Simulation summary

Dy₅Tl₃(101̄0) slab (P6₃/mcm), Tl-terminated, with Dy beneath by r2SCAN meta-GGA → average surface stress (fxx + fyy)/2 (positive in tension) 0.4 N/m